Computed values

interstitial O atom in the vicinity of the a-ZrO$_{2}$/a-SiO$_{2}$ interface (0.6 Å inside a-ZrO$_{2}$ from interface 1, coordinated by 2 O (q = +2) or by 2 Si and 1 Zr (q = -2)) was studied in TASK (remark: one site in one model; a metastable level in HSE06; the defect moves or rebonds away from this site; the same calculation in HSE06 missed its lab check), where its trap energy E$_{T}$ − E$_{V}$ for the +1/0 transition, with respect to the a-ZrO$_{2}$ valence band equals 0.83 eV.
Within HSE06 on r²SCAN geometries, an In atom (bonded to 5 O; 3.92 Å from the defect) at interstitial H (charge -1; as a hydroxyl; nearest metals In at 2.6 Å, Zn at 2.6 Å, In at 2.7 Å, Ga at 2.8 Å and Ga at 3.0 Å) in amorphous In-Ga-Zn oxide (In:Ga:Zn = 3:2:1) (remark: such values missed their lab check, which had only other elements; a learned potential made the glass; it may ionize in a larger cell; metals trap two of the electrons, and in HSE06 such forms are almost never as stable as charge +1) is found to have a C_Q (e²qQ/h) of ¹¹⁵In of -308 MHz.
An ordered monolayer of the amine C18H39N (R-NH2 → RNH2*, R = octadecyl) on bare Ag(111) (5.56 molecules per nm², 2 per cell) was studied in BEEF-vdW on rev-vdW-DF2 geometries (remark: not checked against measurements; not every molecule is bonded to the surface), where its per-molecule reaction energy ΔE$_{r}$ (from the uncoated surface and gaseous reactant, ΔE$_{r}$ < 0 favorable) equals -1.30 eV.
aqueous acid attack by H3O⁺ on cluster-modeled Al2O3 (AlCl2(H2O)-OAl(OH)2(H2O)) with hydrolytic Al-O bond rupture (microsolvated by 3 additional H2O, c(etchant) = 1 mol/L, bond hydrolysis) was studied in LC-ωPBE-D3(BJ)/SMD//B3LYP-D4 (remark: this method missed its lab check; the change with temperature is unreliable; the metal has fewer neighbors than in many solids, so may react far more easily than its film; the metal may hold too few waters; ωB97M-V's barriers on metals are below measured ones; forms with a further bridge, which can be much lower, were left out), where its per-bond log10 TST rate (rate in s⁻¹) for 1 M etchant at T = 80 °C equals 8.3 and its per-bond log10 TST rate (rate in s⁻¹) for 1 M etchant at T = 160 °C equals 9.3.
Within RPBE//rev-vdW-DF2, the reaction Al(CH3)* → Al* + CH3* on Al/Rh-terminated RhAl(110) precovered with 15.8 Al per nm² (lateral cell area: 1.01 nm²) (remark: this method puts whole depositions too far uphill; the surface itself rearranges) is found to have a reaction energy relative to isolated adsorbed species, without coadsorbate interactions of 0.27 eV.
Within DFT-r2SCAN, an interstitial hydrogen atom next to a silicon substitutional on hafnium (H$_{\mathrm{i}}$–Si$_{\mathrm{Hf}}$) in monoclinic HfO$_{2}$ (space group #14) (total magnetic moment 0 μB for q = +1 and 1 μB for q = 0) (remark: one charge is never the lowest (negative U); one vibration describes it poorly; the host also self-traps holes; such values missed their lab check) is found to have an emission FWHM at 0 K for hole capture in charge state 0 of 0.49 eV.
Within r²SCAN-D4/SMD//B3LYP-D4 with no outer waters and a literature proton hydration energy, the conversion of aqueous [Sc(SO$_{4}$)(H$_{2}$O)$_{5}$]⁺ and H$_{2}$O into [Sc(SO$_{4}$)(OH)(H$_{2}$O)$_{5}$] and H⁺ (ligand, in any protonation state: sulfate) (remark: the same calculation in ωB97M-V/SMD missed its lab check; the method's mean absolute error on like measurements is 4.0 log units) is found to have a −log₁₀ K$_{a}$ (T = 25 °C) of 6.1.
the gas-phase dissociation Sc(NEtMe)2(OH) → Sc(NEtMe)2 + OH was studied in ωB97M-V//ωB97X-D3(BJ) (remark: not checked against measurements), where its bond dissociation energy at 0 K equals 5.58 eV.